{"compound": "Hf1 O8 Sn2 Zr1", "space_group": "Immm, no. 71", "method": "MACE-MPA-0 (machine-learned potential)", "formation enthalpy [eV per atom]": -2.69}
{"compound": "BaAg2SiS2Te2", "space_group": "C2", "system": "+2.4% biaxial strain in the (001) plane", "method": "HSE06", "calculated minimum direct energy gap [eV]": 1.772, "ΔE vs. the undeformed cell [meV per atom]": 3.890, "direction-averaged in-plane stress σ_ip (positive for tension) [GPa]": 0.901}
{"compound": "S1 Se2 Sn4 Te1", "space_group": "C2/m, no. 12", "method": "r²SCAN", "wavenumber of the lowest-lying optical phonon at the Brillouin zone centre (negative if imaginary) [cm-1]": -76.61}
{"compound": "Nb1 O4 Ti1", "space_group": "I-4m2, no. 119", "system": "-1% [001] uniaxial strain", "method": "r²SCAN", "remark": "without LO-TO splitting", "top zone-centre optical mode [cm-1]": 618}